Pd₅AuIn₂ (Pbam, orthorhombic) / r²SCAN / real part of the dielectric function at 633 nm: -13 / imaginary permittivity ε″ at 633 nm: 29
PrTl₃ (Pm-3m, cubic) / r²SCAN / real part of the dielectric function at 633 nm: -16 / imaginary permittivity ε″ at 633 nm: 21
Zr₄IrZn (I422, tetragonal) / r²SCAN / real part of the dielectric function at 633 nm: -5.2 / imaginary permittivity ε″ at 633 nm: 20
LuPt₂Si (Pnma, orthorhombic) / r²SCAN / real part of the dielectric function at 633 nm: 7.6 / imaginary permittivity ε″ at 633 nm: 20
Sr2Pd7ZnP3 (I-4m2) / r²SCAN / real part of the dielectric function at 633 nm: 0.93 / imaginary permittivity ε″ at 633 nm: 15
La8Bi3Te4Se (R-3m) / r2SCAN+rVV10 / real part of the dielectric function at 633 nm: 6.8 / imaginary permittivity ε″ at 633 nm: 5.3
CaPdAu2Ga4 (R-3m) / r²SCAN / real part of the dielectric function at 633 nm: -13 / imaginary permittivity ε″ at 633 nm: 27
Hf2Rh2Ag (P4/mbm) / r²SCAN / real part of the dielectric function at 633 nm: 1.2 / imaginary permittivity ε″ at 633 nm: 15
BaPdIn₃ (Cmcm, orthorhombic) / r²SCAN / real part of the dielectric function at 633 nm: -8.5 / imaginary permittivity ε″ at 633 nm: 13
LaZn₂Ga (Amm2, orthorhombic) / r²SCAN / real part of the dielectric function at 633 nm: -0.14 / imaginary permittivity ε″ at 633 nm: 33
Ti₃Ru₂Sn₃ (P-62m, hexagonal) / r²SCAN / real part of the dielectric function at 633 nm: 5.5 / imaginary permittivity ε″ at 633 nm: 30
quaternary Heusler MnFeCoGa (F-43m) / r²SCAN / real part of the dielectric function at 633 nm: 6.6 / imaginary permittivity ε″ at 633 nm: 25
ZrPdCuSi2 (I-4m2) / r²SCAN / real part of the dielectric function at 633 nm: 5.9 / imaginary permittivity ε″ at 633 nm: 21
tin ditelluride (SnTe₂) (R-3m, rhombohedral) / r2SCAN+rVV10 / real part of the dielectric function at 633 nm: -0.01 / imaginary permittivity ε″ at 633 nm: 13
HfCoRhCu (Pmmm, orthorhombic) / r²SCAN / real part of the dielectric function at 633 nm: 16 / imaginary permittivity ε″ at 633 nm: 34
Ta₂Cr₃Ge (P6₃/mmc, hexagonal) / r²SCAN / real part of the dielectric function at 633 nm: 2.7 / imaginary permittivity ε″ at 633 nm: 33
Nb₂CrFe (P4/mmm, tetragonal) / r²SCAN / real part of the dielectric function at 633 nm: 4.7 / imaginary permittivity ε″ at 633 nm: 30
ZrCu₆Zn₆ (Immm, orthorhombic) / r²SCAN / real part of the dielectric function at 633 nm: -13 / imaginary permittivity ε″ at 633 nm: 15
CaY2In9 (P4/mmm) / r²SCAN / real part of the dielectric function at 633 nm: -23 / imaginary permittivity ε″ at 633 nm: 25
Ta₂NbMoB₄ (Amm2, orthorhombic) / r²SCAN / real part of the dielectric function at 633 nm: -1.3 / imaginary permittivity ε″ at 633 nm: 23
Nb₂WMn (Fm-3m, cubic) / r²SCAN / real part of the dielectric function at 633 nm: -10 / imaginary permittivity ε″ at 633 nm: 34
IrBi₂ (P2₁/c, monoclinic) / r2SCAN+rVV10 / real part of the dielectric function at 633 nm: 16 / imaginary permittivity ε″ at 633 nm: 24
V₁₁CrB₈ (P2/m, monoclinic) / r²SCAN / real part of the dielectric function at 633 nm: 2.9 / imaginary permittivity ε″ at 633 nm: 24
Sc2CoCu2 (I4/mmm) / r²SCAN / real part of the dielectric function at 633 nm: 1.9 / imaginary permittivity ε″ at 633 nm: 14